Calculated properties

1. Cl substituting for Ni at the (110) twin boundary in MnP-type NiSi, 1.47 solute atoms per nm²: r2SCAN meta-GGA min. Cl-Si interatomic distance, d_min 2.14 Å, min. Cl-Ni interatomic distance, d_min 2.28 Å, Bader partial charge on the Cl solute -0.86 e, increase in normal expansion over the pure, solute-free grain boundary 0.23 Å